Simulation summary

At the r²SCAN+U level, CrO5P (#135) shows a calculated lowest direct bandgap of 1.95 eV.